First-principles data

With r²SCAN+rVV10, we obtain for a neutral P atom on As's site in InAs (111)B (clean, 2x2 reconstruction) (1.92 nm² supercell) a mean length of the P atom's bonds to the host (in an adatom's place) of 2.36 Å, a mean length of the P atom's bonds to the host (in the top atomic layer (a site that bears an adatom)) of 2.55 Å, a d̄(P–host), top layer, threefold site of 2.52 Å, a mean distance from P in the third atomic layer to its bonded host neighbours of 2.54 Å and an average P–host bond length in the fifth layer of 2.56 Å.